Simulation summary

Task: estimate the ωB97X-D3(BJ) result for the addition MoO₂Br₂(g) + BH₃(g) → MoH(O)(BH₂O)Br₂(g).
Answer: interatomic distance of the former B–H bond in the product 4.35 Å, Mayer bond order between the formerly bonded B and H atoms in the product 0.00, interatomic distance R(Mo-H) of the newly created bond in the product 1.66 Å, Mo–H Mayer bond order in the product (new bond) 0.90, interatomic distance R(B-O) of the newly created bond in the product 1.35 Å and B–O Mayer bond order in the product (new bond) 1.11

Q: What does DFT (r2SCAN) give for polar o-phase ZrO₂:Ge (12.5% of cations) with the Ge atoms clustered on neighbouring sites (zero stress, Zr₂₈Ge₄O₆₄ supercell, homogeneous switching with the polar and spacer layers exchanging roles) (remark: not checked against measurements)?
A: The transition-state energy for polarization switching, relative to the initial polar state is 14.1 meV per formula unit, the energy of the polarization-reversed state with respect to the starting state, for a fixed dopant arrangement is 2.6 meV per formula unit and the c-axis spontaneous polarization, half the polarization change on switching is 33.1 μC/cm2.

Task: estimate the r²SCAN ΔSCF on r²SCAN+rVV10 geometries result for a surface Ni atom (bonded to 6 Al and 4 Ni, and to Cl of the adsorbate; 0.2 Å below the adsorbate-free surface's top heavy atom; one of 2 alike) beside reacted Si2Cl6 (split into Cl5Si2 (on Ni) and Cl (on Al and Ni)) on pristine NiAl (110) facet (at a coverage of 1.08/nm²) (remark: its lab check passed, but had no case like this; other products may be lower).
Answer: Fermi-referenced Ni 2p3/2 XPS binding energy calibrated to a single measured peak 852.48 eV, ΔEB(Ni 2p3/2) relative to the substrate line -0.40 eV, ΔBE_initial(Ni 2p3/2) vs. substrate peak -0.35 eV and ΔBE_final(Ni 2p3/2) vs. substrate peak -0.05 eV

Q: What does LAK on r²SCAN geometries give for an O atom (bonded to 3 Ga; 3.63 Å from the defect) at interstitial H (charge +1; as a hydroxyl; nearest metals Ga at 2.3 Å, Zn at 2.5 Å, Ga at 2.5 Å, Ga at 2.5 Å and Zn at 2.8 Å) in amorphous multicomponent oxide with In, Ga and Zn cations in a mole ratio of 1:4:1 (remark: such values missed their lab check; a learned potential made the glass)?
A: The electric quadrupole coupling constant C_Q of the O-17 nucleus is 4.15 MHz.

Task: estimate the DD-RSH-CAM result for the point defect C_Ga in α-gallia (R3̄c) (remark: this method missed its lab check).
Answer: highest stable charge state 1 e and q_min (lowest stable charge state) 0.00 e

Task: estimate the LDA on rescaled PBEsol geometries result for the B step (close-packed, with a triangular microfacet) on the (111) surface of CoSi₂ (cobalt disilicide) (CaF2-type, no reconstruction, vicinal (221) with 10.8 Å wide terraces ending in a complete Si-Co-Si trilayer, step one trilayer high, 2nd-lowest-energy edge (PBEsol, mid-range μ), minimum edge CN = 4 on Si, +1 Si per period vs. bulk plus terraces) (remark: the same calculation in r2SCAN+rVV10 missed its lab check).
Answer: E_step per period (μ halfway between the pure-element limits) 1251 meV, step energy per unit length at chemical potentials midway between the pure-element limits 334.7 meV/Å, formation energy per step period at the chemical potential of elemental cobalt 1713 meV and formation energy per step period at the chemical potential of elemental silicon 790 meV

Task: estimate the DFT (PBEsol) result for a free-standing 0.52 nm thick (100) film of Co (cobalt) (Fm3̄m) (3-atomic-layer film with current flowing along [011] at 300 K) (remark: not checked against measurements).
Answer: G_ball/W (ΔEF = -0.2 eV) 10.9 G₀/nm, G_ball/W (ΔEF = -0.1 eV) 11.8 G₀/nm, G_ball/W (ΔEF = +0.1 eV) 13.7 G₀/nm and G_ball/W (ΔEF = +0.2 eV) 13.5 G₀/nm

Task: estimate the harmonic transition-state theory on optB88-vdW//rev-vdW-DF2 result for splitting of chemisorbed SiBrCl₂ into adsorbed SiBrCl and a chlorine adatom on Si-terminated NbSi₂(101̄2) (remark: the same calculation in rev-vdW-DF2 missed its lab check on barriers).
Answer: 200 °C forward rate constant, log10(k/s⁻¹) 9.9, 300 °C forward rate constant, log10(k/s⁻¹) 10.3, 400 °C forward rate constant, log10(k/s⁻¹) 10.6 and log₁₀(k_−1/s⁻¹), reverse step, per site with θ = 1 for each reacting adsorbate, T = 300 °C 8.2

Q: What does r²SCAN+rVV10 give for HfO₂:(Nb,N) in the polar Pca2₁ phase, 6.25% cation-site Nb and 3.12% anion-site N (σ = 0, Hf₃₀Nb₂O₆₂N₂ SQS (one configuration), monodomain, direction 1 = longest axis, direction 3 = +P defined from the fluorite structure) (remark: not checked against measurements)?
A: The elastic stiffness C11 is 398 GPa, the elastic stiffness C22 is 416 GPa, the elastic stiffness C33 is 413 GPa, the elastic stiffness C23 is 135 GPa, the elastic stiffness C13 is 116 GPa and the elastic stiffness C12 is 149 GPa.

Q: What does LAK ΔSCF on r²SCAN geometries give for a Ti atom (bonded to 2 O at 1.87 to 2.19 Å and 4 N at 2.05 to 2.21 Å; bonded to the added O; in the electrode's outer plane) at O on N's site (in the electrode's outer plane) in a stack of TiN(001)/a-Al₂O₃/TiN(001) (+5.2 O/nm²) (remark: atoms' shifts narrowly missed their lab check; one small model of the interface; the stack has a lower, rebuilt form)?
A: The XPS binding energy of Ti 2p3/2 with respect to the Fermi level, calibrated to a single experimental line is 455.90 eV and the Ti 2p BE shift vs. the mean BE inside the defect-free electrode is 0.99 eV.

Q: What does ωB97M-V//ωB97X-D3(BJ) give for gaseous MgCp2 (name: bis(cyclopentadienyl)magnesium) (remark: not checked against measurements; the ion is at best metastable)?
A: The adiabatic electron affinity (AEA) is -0.42 eV and the anion VDE is 0.97 eV.

Task: estimate the r²SCAN ΔSCF on HSE06 geometries result for an O atom (bonded to 1 H at 0.97 Å, 2 Zn at 1.99 to 2.02 Å and 1 In at 2.28 Å; bonded to the added H; 1.0 Å into the amorphous InGaZnO4 from the interface) at interstitial H (charge +1; 0.1 Å into the amorphous InGaZnO4 from the interface) in a stack of amorphous SiO2 on amorphous InGaZnO4 (model 2) (remark: atoms' shifts narrowly missed their lab check; one small model of the interface).
Answer: defect-induced shift in the O 1s binding energy of the same atom 3.15 eV

Task: estimate the RPBE ΔSCF on r²SCAN+rVV10 geometries result for a C atom (bonded to 2 H and 2 C) of intact adsorbed EtCOOH on pristine TiN (100) facet (at a coverage of 0.86/nm²) (remark: its lab check passed, but had no case like this; at best metastable, as a reacted form is lower; the hole is probably overscreened in this small cell; a charge-transfer final state, so the main line may lie higher).
Answer: Fermi-referenced C 1s XPS binding energy calibrated to a single measured peak 286.82 eV

Task: estimate the a collision-limit estimate on CCSD(T)//PBE0-D3(BJ) result for the gas-phase reaction AlH3(thf) → AlH3 + THF (thf: tetrahydrofuran) (remark: not checked against measurements).
Answer: upper bound on log10(k∞/s⁻¹) at 200 °C 5.7, upper bound on log10(k∞/s⁻¹) at 300 °C 7.7 and upper bound on log10(k∞/s⁻¹) at 400 °C 9.1

Q: What does optB88-vdW//rev-vdW-DF2 give for the MoH* + H* → Mo* + H₂* step on the Si-terminated (110) facet of Mo₃Si (remark: the same calculation in rev-vdW-DF2 missed its lab check; the saddle is only one stage's, and another may be higher; DFT didn't follow the whole path)?
A: The activation energy relative to the separately adsorbed reactants is 0.83 eV.

Task: estimate the transition-state theory on r²SCAN+rVV10 result for tetrakis(dimethylamido)hafnium adsorbed on a full inhibitor layer of butanal (bound by butanal → C4H7O* + ½ H2; 3.8 per nm²), less one molecule per cell, on clean (0001) surface of ruthenium (slab cell with a surface area of 1.57 nm²) (remark: not checked against measurements; with estimated vibrations).
Answer: Arrhenius activation energy of molecular desorption at 250 °C 1.24 eV, log₁₀ of the Arrhenius prefactor for desorption of the intact molecule, in s⁻¹, at 250 °C 23.6, 150 °C rate constant for desorption as the intact molecule, as log10(k/s⁻¹) 8.7 and 250 °C rate constant for desorption as the intact molecule, as log10(k/s⁻¹) 11.6

Task: estimate the HSE06-D3(BJ)//r²SCAN+rVV10 with a ωB97M-V cluster correction result for the reaction O-H* + BMe3 → O-BMe2* + CH4 (first ligand exchange) on α-cristobalite SiO2(101) with 4.9 single silanols per nm² (1.63 nm² cell) (remark: r2SCAN+rVV10 missed its lab check on barriers).
Answer: transition-state energy above the adsorbed reactants 1.08 eV, ETS relative to the separated reactants 0.65 eV, reverse barrier from the adsorbed products 2.38 eV and overall activation energy (maximum energy increase from any state to any later state, including desorption) 1.08 eV

Task: estimate the LAK on r²SCAN geometries result for an O atom (bonded to 3 In; 3.89 Å from the defect) at interstitial H (charge -1; as a hydroxyl; nearest metals In at 2.6 Å, In at 2.6 Å, Ga at 2.7 Å, Ga at 2.8 Å and In at 2.8 Å) in low-density amorphous InGaZnO₄ (5.24 g/cm³) (remark: such values missed their lab check; a learned potential made the glass; metals trap two of the electrons, and in HSE06 such forms are almost never as stable as charge +1).
Answer: electric quadrupole coupling constant C_Q of the O-17 nucleus 4.49 MHz

Q: What does RPBE//rev-vdW-DF2 give for the reaction SiI2N(C(CH3)(NCH(CH3)2))(CH(CH3)2)* → iPr-amd* + SiI2* on Co/Si-terminated CoSi(100) (iPr-amd: N,N'-diisopropylacetamidinate) (remark: the barrier may be too low, as DFT didn't follow the whole path)?
A: The barrier height from the adsorbed reactant to the transition state is 0.28 eV.

Task: estimate the DFT (PBEsol) result for tetragonal (P42/nmc) ZrO2 with Ca on 6.25% of the cation sites and compensating vacancies on 3.12% of the O sites (clamped to the polar phase's (111) plane at +2% biaxial strain, in its own lowest orientation, one quasi-random Zr30Ca2O62 cell) (remark: not checked against measurements; the tetragonal cell is distorted, and is tetragonal only on average).
Answer: smallest pseudocubic lattice constant 5.130 Å, second-longest pseudocubic lattice parameter 5.148 Å and largest pseudocubic lattice parameter 5.174 Å

Task: estimate the rev-vdW-DF2 result for the reaction CH3C(O)O* + O* → CH2C(O)O* + OH* on Mo(111).
Answer: C–H distance in the transition state, breaking bond 1.45 Å, length of the forming H-O bond in the transition state 1.19 Å, magnitude of the imaginary vibrational wavenumber at the saddle point, slab kept rigid 1139 1/cm, net Bader charge on the adsorbate in the activated complex -1.82 e and ZPE correction to the forward barrier -0.13 eV

Q: What does DFT (r2SCAN) give for Mn at the Σ5 (001) twist grain boundary in fcc Ir (1 solute atom per 0.74 nm²) (remark: only its sign was checked against measurements)?
A: The effect of solute on work of separation, per solute atom, Rice-Wang (positive = cohesion-enhancing, negative = embrittling), ground-state solute site on either fracture surface is -0.17 eV and the W_sep(segregated) − W_sep(clean), solute at the lowest-energy site on either fracture surface is -0.04 J/m^2.

Q: What does DFT (LDA) give for wurtzite AlN with Mg on 12.5% of the cation sites and Si on 12.5% of the cation sites (stress-free, one quasi-random Al36Mg6Si6N48 cell, uniform polarization reversal through the layered hexagonal structure) (remark: the same calculation in r2SCAN+rVV10 missed its lab check; real films switch at far lower fields)?
A: The theoretical intrinsic coercivity from the steepest slope of the polarization-reversal path, forward is 28.0 MV/cm and the intrinsic Ec from the steepest slope of the path (backward) is 28.0 MV/cm.

Q: What does HSE06 on r²SCAN+rVV10 geometries give for a vacant N site at the (101̄0)-oriented 180° domain wall in w-AlN (IDB* zigzag wall, q = +1, 93 Å² of wall per defect) (remark: not checked against measurements; uncorrected for its images' field, which can attract the wall)?
A: The defect-to-DW binding energy (positive means attraction) is 0.212 eV and the unsigned energy difference of the defect between the two domains is 0.000 eV.

Task: estimate the HISS result for V_O with added N near the a-HfO₂/a-In₂O₃ interface (5.4 Å into the a-HfO₂ from interface 1) (remark: one site in one model; includes a wider rearrangement of the stack; not checked against measurements).
Answer: dissociation energy for release of a free N atom, defect charge q = +1 in both initial and final states 4.91 eV

Task: estimate the r²SCAN+rVV10 result for adsorbed Au cluster of size n = 2 on Pt(111) (most stable isomer not lying flat on the surface) (remark: the program warned about an electronic state).
Answer: shortest Au-Au internuclear distance in the cluster 2.49 Å, nearest-neighbor distance to a surface Pt atom 2.66 Å, Σq_Bader over the cluster atoms -0.10 e, net spin magnetization of the cluster by Hirshfeld partitioning 0.0 μB and E_adh, frozen free-cluster reference (positive = bound) 2.84 eV

Q: What does ωB97M-V//ωB97X-D3(BJ) give for the electron-induced dipolar dissociation of gaseous SbO(OH)₂ into O⁻ and Sb(OH)₂⁺ (remark: not checked against measurements)?
A: The thermochemical reaction threshold ΔE(0 K) is 9.18 eV.

Task: estimate the r²SCAN+rVV10 result for a surface Ru atom (bonded to H, 6 Al and 4 Ru, and to Si of the adsorbate; 0.1 Å above the adsorbate-free surface's top heavy atom; one of 2 alike) beside reacted SiH4 (split into SiH2 (on Ru) and 2 × H (on Ru)) on pristine RuAl (110) facet (at a coverage of 1.00/nm²) (remark: other products may be lower).
Answer: ruthenium–hydrogen bond length 1.77 Å, shortest Ru–Al bond length 2.59 Å, max. Ru-Al bond distance 2.66 Å, d_min(Ru–Ru) 2.94 Å, largest bond length d(Ru–Ru) 3.05 Å and d(Ru–Si_ads) 2.40 Å

Task: estimate the DFT (r2SCAN) result for a Zn atom (bonded to 4 O; 3.36 Å from the defect) at interstitial H (charge +1; as a hydroxyl; nearest metals Zn at 2.4 Å, Zn at 2.6 Å, In at 2.7 Å, In at 2.9 Å and Zn at 3.0 Å) in amorphous multicomponent oxide with In, Ga and Zn cations in a mole ratio of 5:1:6 (remark: not checked against measurements; a learned potential made the glass; without the cell's charged background, about 0.2 eV higher per unit of positive charge; with the core hole its sign may differ).
Answer: ΔEB(Zn 1s, initial state) with respect to the pristine-film Zn average 0.02 eV and Zn 1s binding energy shift in the initial-state approximation, relative to the same atom without the defect 0.01 eV

Q: What does optB88-vdW//rev-vdW-DF2 give for SiClN(C(CH3)(NCH3))(CH3) adsorbed on Ru/Si-terminated CsCl-type RuSi(110) (remark: the same calculation in rev-vdW-DF2 missed its lab check)?
A: The formation energy with respect to gaseous CH₄, NH₃, SiH₄, HCl and H₂ is 1.13 eV.

Task: estimate the ωB97X-D3(BJ) result for gaseous i-C3F7I (name: heptafluoro-2-iodopropane).
Answer: shortest C–F bond length 1.335 Å, largest bond distance r(C–F) 1.359 Å, bond length d_C–C 1.552 Å and length of the C–I bond 2.125 Å

Task: estimate the ωB97X-D3(BJ) result for gaseous BCl3(NHMe2)⁻ (doublet, in loosely held pieces, anion of: trichloro(dimethylamine)boron) (remark: the ion is at best metastable).
Answer: zero-point energy 2.716 eV